| formula | case | method | Ga-As Wiberg bond order (bond to the leaving group) | intrinsic atomic orbital charge on the central Ga [e] | intrinsic atomic orbital charge on the leaving As [e] |
|---|---|---|---|---|---|
| second intermediate in Ga–As bond cleavage of GaCl2(H2O)-AsH2 (GaAs cluster model) by HCl in water | 3 further explicit waters, etchant at 1 mol/L, its parts already together, a path on which the metal first binds the new group; at this point: with the bond whole and a new group other than water on the metal | ωB97M-V/SMD//B3LYP-D4 | 0.49 | 0.76 | 0.31 |